DFT results

| compound | symmetry | case | method | remark | fault energy per unit area [mJ/m²] |
|---|---|---|---|---|---|
| InSb | No. 216 | extrinsic (extra-plane) stacking fault on (111) | HSE06 on r2SCAN geometries | not checked against measurements; the cell has little or no gap | 31.6 |
| CdTe | F-43m | intrinsic stacking fault on (111), with 2×10²⁰ free electrons per cm³ | DFT-r2SCAN | not checked against measurements | 10.7 |
| ZnS | No. 216 | (111) CTB, a rotation twin | HSE06 on r2SCAN geometries | not checked against measurements | 2.5 |
| Ge | No. 227 | (111) CTB, with 2×10²⁰ free holes per cm³ | PBEsol on r2SCAN geometries | not checked against measurements | 31.0 |